First-principles data

Calculations on Hf(NMe2)4 adsorbed on bare amorphous HfO2 (coverage 0.84 per nm², intact) with RPBE-D3//r2SCAN+rVV10 (remark: not checked against measurements; one small patch, and a learned potential made the glass) yield an E_slab+ads − E_slab − E_ads,free of -3.11 eV.
With ωB97M-V//r2SCAN+rVV10, we obtain for the ligand transfer F* + HCOOH → HCOO* + HF, which hands HCOO to a top Al atom (originally bonded to 2 O and 2 F) on amorphous-phase Al2O3, θ(F) = 7.2 nm⁻² (1.11 nm² cell) (remark: not checked against measurements; one patch of a glass that a learned potential made; the surface is metastable, as it has a lower form) a relative energy of the most stable bound configuration found, referenced to the separated reactants of -1.15 eV.
Calculations on the reaction OH* + NH3 → NH2* + H2O (surface group's replacement) on hydroxylated rutile SnO2(110) with 4.7 on-top OH and 4.7 bridging OH per square nanometre (1.29 nm² cell) with RPBE//r2SCAN+rVV10 (remark: not checked against measurements; sensitive to the slab's thickness) yield an E_ads before reaction (negative = bound) of -0.20 eV and a reaction energy ΔE, separated reactants → adsorbed products (before desorption) of 0.25 eV.
Calculations on the Fe_Ga–Li_Ga complex in GaN (charge -2, spin 5/2, about Cs symmetry, nucleus: Ga with 4 N at 1.93 to 1.96 Å, 3.21 Å from the atom with the most spin, mean of 2 alike) with DFT-HSE06 (remark: the isotropic part lacks core polarization) yield a smallest-magnitude principal value of the ⁶⁹Ga hyperfine tensor of 6.14 MHz, a ⁶⁹Ga A-tensor eigenvalue of intermediate magnitude of 6.97 MHz and a largest-magnitude principal value of the ⁶⁹Ga hyperfine tensor of 9.06 MHz.
With optB88-vdW//rev-vdW-DF2, we obtain for HCO adsorbed on Ru(0001) precovered with 0.6 cymene per nm² (1.59 nm² cell, cymene: p-cymene) (remark: the same calculation in rev-vdW-DF2 missed its lab check on clean surfaces; an adsorbed state may be short-lived; the clean surface's cell may differ in width) a change in adsorption energy relative to the clean surface (positive = weaker binding) of -0.01 eV.
With transition-state theory on RPBE//r2SCAN+rVV10, we obtain for the reaction O-SiHMe(OEt)* + H2O → O-SiHMe(OH)* + EtOH (co-reactant's ligand exchange; following O-H* + SiHMe(OEt)2 → O-SiHMe(OEt)* + EtOH; the grafted Si is bonded to one O of the surface) on α-cristobalite SiO2(101) with 4.9 single silanols per nm² (1.63 nm² cell) (remark: r2SCAN+rVV10 missed its lab check on barriers; a higher saddle may lie on the way) a log10 of the gas-surface reaction rate per available site (s⁻¹) at a reactant partial pressure of 1 Torr and 100 °C of -13.1, a log10 of the gas-surface reaction rate per available site (s⁻¹) at a reactant partial pressure of 1 Torr and 200 °C of -10.3, a log10 of the gas-surface reaction rate per available site (s⁻¹) at a reactant partial pressure of 1 Torr and 300 °C of -8.5, a log10 of the gas-surface reaction rate per available site (s⁻¹) at a reactant partial pressure of 1 Torr and 400 °C of -7.2, a log10 surface reaction rate constant (s⁻¹, from the adsorbed state, 100 °C) of -5.6 and a log10 surface reaction rate constant (s⁻¹, from the adsorbed state, 200 °C) of -2.0.
With rev-vdW-DF2, we obtain for a single Al adatom on monolayer MoTe2 (unreacted with the surface) (remark: the same calculation in r2SCAN+rVV10 missed its lab check) a binding energy relative to the free atom (positive = bound) of 1.33 eV.
Calculations on Mg at the symmetric Σ9 (114)[1-10] tilt GB in Cu (fcc) (substituting for Cu, 0.92 solute atoms per nm²) with PBEsol + Landauer transport (remark: the same calculation in r2SCAN missed its lab check on pure metals' clean boundaries; a lower structure may exist; may not be converged) yield a solute contribution to the specific grain boundary resistance of 0.006 fΩ m², a RA of 0.124 fΩ m², an average probability of electron reflection of 12.4 % and a Landauer conductance per unit area of 0.9951 ×10¹⁵ S/m².
With DFT-r2SCAN, we obtain for the •Ge≡Ge3 defect near the HfO2/Ge(001) interface (0.7 Å into the Ge from interface 2, the lower (001) face of Ge against HfO2, total charge +1, reaction: Ge-H → bare Ge + H in a nearby bond) (remark: one path at one site in one model; an end point may not be fully relaxed; a carrier stays in the bands, so the reacting atoms have another charge; not checked against measurements) a forward activation energy of 1.64 eV.
With DD-PBE0 on HSE06 geometries, we obtain for vanadium (V, which isn't a vacancy) on Si's site in beta-Si3N4 in P63/m (charge -1, spin 1, about Cs symmetry, nucleus: Si with 4 N at 1.69 to 1.75 Å, 3.16 Å from the atom with the most spin, mean of 2 alike) a net spin within the atom's Voronoi cell of 0.006 electrons.
Calculations on zincblende ZnO with 41.7% Ca cation substitution (stress-free, one quasi-random Zn28Ca20O48 cell) with DFT-r2SCAN (remark: the same calculation in HSE06 missed its lab check) yield a calculated energy band gap (counting any defect levels) of 2.3 eV.
Calculations on the HCOOH* → CHOH* + O* step on an Ir(111) slab with 2.5 Me-amd per nm² already adsorbed (1.61 nm² cell, Me-amd: N,N'-dimethylacetamidinate) with optB88-vdW//rev-vdW-DF2 (remark: the same calculation in rev-vdW-DF2 missed its lab check on clean surfaces' barriers; any barrier to entering the layer is left out) yield an apparent activation barrier, referenced to the gas-phase reactant of 0.08 eV.
Calculations on the Mg_Si–O_i complex in 4H-SiC (4H polytype, charge -1, spin 1/2, on the quasi-cubic site of Si, about Cs symmetry, nucleus: C with 1 O at 1.35 Å, 2 Si at 1.81 Å and 1 Mg at 2.34 Å, with the most spin) with r2SCAN on HSE06 geometries yield a net spin within the atom's Voronoi cell of 0.645 electrons.
With PBEsol ΔSCF on r2SCAN+rVV10 geometries, we obtain for a surface Ti atom (bonded to 5 O and H; 1.7 Å below the adsorbate-free surface's top heavy atom) beside intact adsorbed trisilylamine on hydroxylated anatase TiO2(001) surface (4.7 terminal OH/nm²) (coverage 0.78 per nm²) (remark: its lab check passed, but had no case like this; the real surface's full reconstruction is left out; less sure for a transition metal in a compound) a Ti 2p3/2 core-level shift with respect to the substrate line of -0.07 eV.
With HSE06 (partly with r2SCAN force constants) + T-matrix and Boltzmann transport, we obtain for Br_Si in Si (charge +2, 1 unpaired electron, no free-carrier scattering) (remark: the same calculation in r2SCAN missed its lab check on dopants that give free carriers; leaves out scattering by the defect's spin or reorientation; from a small supercell, whose images affect the defect strongly; rough, as an atom is too loosely held to be harmonic) a phonon thermal conductivity at 300 K and a defect density of 1 × 10¹⁷ cm⁻³ of 172 W/(m·K), a lattice thermal conductivity at 300 K for a defect concentration of 1 × 10¹⁸ cm⁻³ of 161 W/(m·K), a lattice thermal conductivity (LTC) with 1 × 10^19 defects/cm^3 at T = 300 K of 122 W/(m·K) and a lattice thermal conductivity κL (300 K, 1e20 defects/cm³) of 58.5 W/(m·K).
With DFT-r2SCAN, we obtain for an O atom (bonded to 1 In and 2 Ga; to 1 In, 2 Ga and 1 Zn without the defect; 3.91 Å from the defect) at an O vacancy (charge +2; the missing O was bonded to 2 Ga and 1 Zn; nearest metals Ga at 2.0 Å, Ga at 2.3 Å, Ga at 2.6 Å, Zn at 2.7 Å and In at 3.4 Å) in amorphous multicomponent oxide with In, Ga and Zn cations in a mole ratio of 1:4:1 (remark: such values missed their lab check; a learned potential made the glass; includes a lasting rearrangement of the glass) a ¹⁷O quadrupolar coupling constant C_Q of 4.28 MHz and an asymmetry parameter of the nuclear quadrupole interaction of 0.46.